{"formula": "CaLu2O4", "sg": "Pnma", "xc": "r2SCAN", "average on-site harmonic force constant for calcium [N/m]": 107, "average on-site harmonic force constant for lutetium [N/m]": 265, "average on-site harmonic force constant for oxygen [N/m]": 163}
{"formula": "Zr2CN", "sg": "P4/mmm", "xc": "r2SCAN", "average on-site harmonic force constant for zirconium [N/m]": 243, "average on-site harmonic force constant for carbon [N/m]": 210, "average on-site harmonic force constant for nitrogen [N/m]": 179}
{"formula": "monoclinic Ca2MgN2", "sg": "No. 14", "xc": "r2SCAN", "average on-site harmonic force constant for calcium [N/m]": 132, "average on-site harmonic force constant for magnesium [N/m]": 161, "average on-site harmonic force constant for nitrogen [N/m]": 140}
{"formula": "trigonal ZnGaAlF6", "sg": "No. 149", "xc": "r2SCAN", "average on-site harmonic force constant for zinc [N/m]": 185, "average on-site harmonic force constant for gallium [N/m]": 24, "average on-site harmonic force constant for aluminum [N/m]": 379, "average on-site harmonic force constant for fluorine [N/m]": 129}
{"formula": "monoclinic Mn2(SO4)(OH)2", "sg": "No. 15", "xc": "r2SCAN+U", "average on-site harmonic force constant for manganese [N/m]": 141, "average on-site harmonic force constant for hydrogen [N/m]": 276, "average on-site harmonic force constant for sulfur [N/m]": 1207, "average on-site harmonic force constant for oxygen [N/m]": 359}
{"formula": "rhombohedral HgIn4As4Se", "sg": "No. 160", "xc": "r2SCAN+rVV10", "average on-site harmonic force constant for mercury [N/m]": 68, "average on-site harmonic force constant for indium [N/m]": 133, "average on-site harmonic force constant for arsenic [N/m]": 151, "average on-site harmonic force constant for selenium [N/m]": 104}
{"formula": "hexagonal BaMnH9", "sg": "No. 194", "xc": "r2SCAN", "average on-site harmonic force constant for barium [N/m]": 69, "average on-site harmonic force constant for manganese [N/m]": 1012, "average on-site harmonic force constant for hydrogen [N/m]": 98}
{"formula": "rhombohedral Cs3(B12H12)Br", "sg": "No. 166", "xc": "r2SCAN", "average on-site harmonic force constant for cesium [N/m]": 23, "average on-site harmonic force constant for boron [N/m]": 442, "average on-site harmonic force constant for hydrogen [N/m]": 150, "average on-site harmonic force constant for bromine [N/m]": 26}
{"formula": "monoclinic Cs2CdV2O6Cl2", "sg": "No. 8", "xc": "r2SCAN", "average on-site harmonic force constant for cesium [N/m]": 28, "average on-site harmonic force constant for cadmium [N/m]": 100, "average on-site harmonic force constant for vanadium [N/m]": 804, "average on-site harmonic force constant for oxygen [N/m]": 259, "average on-site harmonic force constant for chlorine [N/m]": 38}
{"formula": "triclinic tetratitanium heptoxide (Ti4O7)", "sg": "No. 1", "xc": "r2SCAN+U", "average on-site harmonic force constant for titanium [N/m]": 292, "average on-site harmonic force constant for oxygen [N/m]": 194}
{"formula": "orthorhombic In2GeS4", "sg": "No. 62", "xc": "r2SCAN", "average on-site harmonic force constant for indium [N/m]": 130, "average on-site harmonic force constant for germanium [N/m]": 87, "average on-site harmonic force constant for sulfur [N/m]": 114}
{"formula": "orthorhombic CdZn4Te4S", "sg": "No. 44", "xc": "r2SCAN+rVV10", "average on-site harmonic force constant for cadmium [N/m]": 83, "average on-site harmonic force constant for zinc [N/m]": 91, "average on-site harmonic force constant for tellurium [N/m]": 126, "average on-site harmonic force constant for sulfur [N/m]": 130}
{"formula": "orthorhombic Mg2NiO4", "sg": "No. 74", "xc": "r2SCAN+U", "average on-site harmonic force constant for magnesium [N/m]": 216, "average on-site harmonic force constant for nickel [N/m]": 524, "average on-site harmonic force constant for oxygen [N/m]": 242}
{"formula": "monoclinic Ag3ZnF6", "sg": "No. 14", "xc": "r2SCAN", "average on-site harmonic force constant for silver [N/m]": 100, "average on-site harmonic force constant for zinc [N/m]": 170, "average on-site harmonic force constant for fluorine [N/m]": 76}
{"formula": "Y4C3", "sg": "I-43d", "xc": "r2SCAN", "average on-site harmonic force constant for yttrium [N/m]": 173, "average on-site harmonic force constant for carbon [N/m]": 123}
{"formula": "monoclinic Pr(SO4)Cl", "sg": "No. 14", "xc": "r2SCAN", "average on-site harmonic force constant for praseodymium [N/m]": 169, "average on-site harmonic force constant for sulfur [N/m]": 1239, "average on-site harmonic force constant for chlorine [N/m]": 74, "average on-site harmonic force constant for oxygen [N/m]": 364}
{"formula": "rhombohedral LaNiO3", "xc": "r2SCAN+U", "average on-site harmonic force constant for lanthanum [N/m]": 157, "average on-site harmonic force constant for nickel [N/m]": 344, "average on-site harmonic force constant for oxygen [N/m]": 132}
{"formula": "CaVSi2O6", "sg": "C2/c", "xc": "r2SCAN+U", "average on-site harmonic force constant for calcium [N/m]": 125, "average on-site harmonic force constant for vanadium [N/m]": 246, "average on-site harmonic force constant for silicon [N/m]": 730, "average on-site harmonic force constant for oxygen [N/m]": 322}
{"formula": "SrRh2", "sg": "Fd-3m", "xc": "r2SCAN", "average on-site harmonic force constant for strontium [N/m]": 92, "average on-site harmonic force constant for rhodium [N/m]": 92}
{"formula": "Y2HfO5", "sg": "Pnma", "xc": "r2SCAN", "average on-site harmonic force constant for yttrium [N/m]": 205, "average on-site harmonic force constant for hafnium [N/m]": 539, "average on-site harmonic force constant for oxygen [N/m]": 199}
{"formula": "Eu(SeO3)Cl", "sg": "Pnma", "xc": "r2SCAN", "average on-site harmonic force constant for europium [N/m]": 185, "average on-site harmonic force constant for selenium [N/m]": 523, "average on-site harmonic force constant for chlorine [N/m]": 47, "average on-site harmonic force constant for oxygen [N/m]": 216}
{"formula": "monoclinic Cd2ZnTe3", "sg": "No. 9", "xc": "r2SCAN+rVV10", "average on-site harmonic force constant for cadmium [N/m]": 78, "average on-site harmonic force constant for zinc [N/m]": 82, "average on-site harmonic force constant for tellurium [N/m]": 112}
{"formula": "tetragonal BiGaRuO6", "sg": "No. 102", "xc": "r2SCAN", "average on-site harmonic force constant for bismuth [N/m]": 360, "average on-site harmonic force constant for gallium [N/m]": 213, "average on-site harmonic force constant for ruthenium [N/m]": 531, "average on-site harmonic force constant for oxygen [N/m]": 208}
{"formula": "V2O4F", "sg": "Cc", "xc": "r2SCAN+U", "average on-site harmonic force constant for vanadium [N/m]": 612, "average on-site harmonic force constant for oxygen [N/m]": 262, "average on-site harmonic force constant for fluorine [N/m]": 146}